Calculated properties

Ti$_{3}$W$_{3}$Al$_{2}$C$_{4}$ (P3m1) / HSE06 hybrid DFT / density of states N(E) averaged over approximately E$_{F}$ ± 0.4 eV: 0.359 states/eV per atom / G$_{VRH}$: 142.1 GPa / Young's modulus E in the Hill approximation: 351.5 GPa / single-crystal elastic constant C11: 412.3 GPa / single-crystal elastic constant C12: 131.0 GPa / single-crystal elastic constant C13: 136.5 GPa
Ta$_{3}$Mo (P2$_{1}$/m), (1 0 0)-oriented surface, 10.6 Å thin film / r2SCAN+SOC / density of states N(E) averaged over approximately E$_{F}$ ± 0.2 eV: 0.980 states/eV per atom
BeCu$_{2}$I$_{4}$ (I-42m), (1 0 1)-oriented surface, 5.3 Å thin film / DFT (PBEsol) / VBM depth below vacuum: 5.32 eV
CsCu$_{3}$O$_{2}$ (P-3m1), point defect Pt$_{Cu}$, Pt doping level: 11.1% / r2SCAN meta-GGA (remark: doubtful: the moment doesn't fit the electron count, so bands are partly filled on this k-mesh) / net spin magnetisation per cell: 0.810 Bohr magnetons / max. atomic spin moment m$_{s}$: 0.221 Bohr magnetons